1. NaPtPaS$_3$ in No. 63: r2SCAN meta-GGA CBM effective mass 11.00 m₀
2. CdAlSbPo in R3m: r2SCAN+rVV10 CBM effective mass 0.06 m₀
3. SrIn$_2$P$_2$ in No. 166: r2SCAN+rVV10 CBM effective mass 0.11 m₀
4. Na$_3$Tm$_3$TeSe$_8$ in No. 166: r2SCAN+rVV10 CBM effective mass 0.35 m₀
5. CsNaAg$_2$I$_4$ in No. 23: r2SCAN+rVV10 CBM effective mass 0.65 m₀
6. Ba$_3$Cr$_2$TaO$_9$ in No. 40: r2SCAN+U CBM effective mass 3.60 m₀
7. Sr$_3$AsP$_2$ in No. 189: r2SCAN+rVV10 CBM effective mass 0.33 m₀
8. BaAgNbSe$_4$ in No. 11: r2SCAN+rVV10 CBM effective mass 2.70 m₀
9. MgTaNbO$_6$ in No. 18: r2SCAN meta-GGA CBM effective mass 15.00 m₀
10. Ce$_4$FeO$_{10}$ in No. 13: r2SCAN+U CBM effective mass 1.90 m₀
11. MnV$_4$O$_{12}$ in No. 1: r2SCAN+U CBM effective mass 5.70 m₀
12. SrRu$_2$O$_8$ in No. 148: HSE06 hybrid DFT CBM effective mass 7.50 m₀
13. RbTlFe$_2$I$_8$ in No. 12: r2SCAN+U+rVV10 CBM effective mass 11.00 m₀
14. Cr$_3$Al in No. 225: r2SCAN meta-GGA CBM effective mass 1.20 m₀
15. Sr$_2$AmSbO$_6$ in No. 14: r2SCAN meta-GGA CBM effective mass 9.80 m₀
16. Cs2KPdF6 in I4/mmm: r2SCAN meta-GGA CBM effective mass 36.00 m₀